First-principles data

## Ca5Ta4O15 in P-3c1, #165, negative charge carriers (e⁻)
r2SCAN with spin–orbit coupling results
Seebeck coefficient at 600 K (doping 1e+18 per cm³): -692 μV/K
Seebeck coefficient at 600 K (doping 1e+19 per cm³): -495 μV/K
Seebeck coefficient at 600 K (doping 1e+20 per cm³): -305 μV/K
Seebeck coefficient at 600 K (doping 1e+21 per cm³): -158 μV/K

## Lu2O2(O2) in C2/m, #12, hole carriers
HSE06 with spin–orbit coupling results
Seebeck coefficient at 600 K (doping 1e+18 per cm³): 749 μV/K
Seebeck coefficient at 600 K (doping 1e+19 per cm³): 551 μV/K
Seebeck coefficient at 600 K (doping 1e+20 per cm³): 355 μV/K
Seebeck coefficient at 600 K (doping 1e+21 per cm³): 181 μV/K

## rhombohedral SrUO4, hole carriers
HSE06 with spin–orbit coupling results
Seebeck coefficient at 600 K (doping 1e+18 per cm³): 810 μV/K
Seebeck coefficient at 600 K (doping 1e+19 per cm³): 612 μV/K
Seebeck coefficient at 600 K (doping 1e+20 per cm³): 414 μV/K
Seebeck coefficient at 600 K (doping 1e+21 per cm³): 215 μV/K

## Sr2Ca2Bi2S in I4/mmm, #139, hole carriers
HSE06 with spin–orbit coupling results
Seebeck coefficient at 600 K (doping 1e+18 per cm³): 465 μV/K
Seebeck coefficient at 600 K (doping 1e+19 per cm³): 278 μV/K
Seebeck coefficient at 600 K (doping 1e+20 per cm³): 132 μV/K

## trigonal BaSi2 in P-3m1, holes
HSE06 with spin–orbit coupling results
Seebeck coefficient at 600 K (doping 1e+18 per cm³): -4 μV/K
Seebeck coefficient at 600 K (doping 1e+19 per cm³): -4 μV/K
Seebeck coefficient at 600 K (doping 1e+20 per cm³): -3 μV/K
Seebeck coefficient at 600 K (doping 1e+21 per cm³): 0 μV/K

## K3BP2 in C2/c, electrons
r2SCAN with spin–orbit coupling results
Seebeck coefficient at 600 K (doping 1e+21 per cm³): -91 μV/K

## CaSb4Te7 in P-3m1, #164, negative charge carriers (e⁻)
HSE06 with spin–orbit coupling results
Seebeck coefficient at 600 K (doping 1e+18 per cm³): -104 μV/K

## Ba7Pd(BO3)6 in R-3, #148, hole carriers
HSE06 with spin–orbit coupling results
remark: The holes are so heavy that they may hop rather than move in bands, which the calculation assumes
Seebeck coefficient at 600 K (doping 1e+18 per cm³): 791 μV/K
Seebeck coefficient at 600 K (doping 1e+19 per cm³): 593 μV/K
Seebeck coefficient at 600 K (doping 1e+20 per cm³): 394 μV/K
Seebeck coefficient at 600 K (doping 1e+21 per cm³): 192 μV/K

## Ag4P2S7 in C2/c, #15, negative charge carriers (e⁻)
r2SCAN with spin–orbit coupling results
Seebeck coefficient at 600 K (doping 1e+21 per cm³): -75 μV/K

## PdCu3N in Pm-3m, holes
HSE06 with spin–orbit coupling results
Seebeck coefficient at 600 K (doping 1e+18 per cm³): 5 μV/K
Seebeck coefficient at 600 K (doping 1e+19 per cm³): 9 μV/K
Seebeck coefficient at 600 K (doping 1e+20 per cm³): 43 μV/K
Seebeck coefficient at 600 K (doping 1e+21 per cm³): 36 μV/K

## β-GaS in P63/mmc, holes
r2SCAN with spin–orbit coupling results
Seebeck coefficient at 600 K (doping 1e+21 per cm³): 59 μV/K

## Bi2Ge3Te6 in R-3m, #166, hole carriers
r2SCAN with spin–orbit coupling results
remark: The undoped crystal's own electrons and holes change the coefficient by 10 μV/K or more up to 10¹⁸ per cm³ at 300 K, up to 10²⁰ at 600 K and up to 10²⁰ at 900 K, and the second set's often at heavier doping and lower temperature too. Those values hang on the gap, and on giving electrons and holes the same relaxation time. r2SCAN usually makes a gap too narrow. HSE06 gives these bands a gap of 0.19 eV
Seebeck coefficient at 600 K (doping 1e+21 per cm³): 80 μV/K

## Pd2As in Cmc21, #36, negative charge carriers (e⁻)
r2SCAN with spin–orbit coupling results
remark: The undoped crystal's own electrons and holes change the coefficient by 10 μV/K or more up to 10²¹ per cm³ at 300 K, up to 10²¹ at 600 K and up to 10²¹ at 900 K, and the second set's often at heavier doping and lower temperature too. Those values hang on the overlap, and on giving electrons and holes the same relaxation time. r2SCAN can close a real gap. HSE06 gives these bands no gap
Seebeck coefficient at 600 K (doping 1e+20 per cm³): -5 μV/K

## HfGeTe in P4/nmm, electrons
r2SCAN with spin–orbit coupling results
remark: The undoped crystal's own electrons and holes change the coefficient by 10 μV/K or more up to 10²¹ per cm³ at 300 K, up to 10²¹ at 600 K and up to 10²¹ at 900 K, and the second set's often at heavier doping and lower temperature too. Those values, of which some even have their sign reversed, hang on the overlap, and on giving electrons and holes the same relaxation time. r2SCAN can close a real gap. HSE06 gives these bands no gap
Seebeck coefficient at 600 K (doping 1e+20 per cm³): -4 μV/K

## Ca2YBiO6 in R3, #146, hole carriers
HSE06 with spin–orbit coupling results
remark: The holes are so heavy that they may hop rather than move in bands, which the calculation assumes
Seebeck coefficient at 600 K (doping 1e+18 per cm³): 879 μV/K
Seebeck coefficient at 600 K (doping 1e+19 per cm³): 681 μV/K
Seebeck coefficient at 600 K (doping 1e+20 per cm³): 482 μV/K
Seebeck coefficient at 600 K (doping 1e+21 per cm³): 284 μV/K

## Y2WO6 in P212121, #19, negative charge carriers (e⁻)
HSE results
Seebeck coefficient at 600 K (doping 1e+18 per cm³): -708 μV/K
Seebeck coefficient at 600 K (doping 1e+19 per cm³): -509 μV/K
Seebeck coefficient at 600 K (doping 1e+20 per cm³): -312 μV/K
Seebeck coefficient at 600 K (doping 1e+21 per cm³): -123 μV/K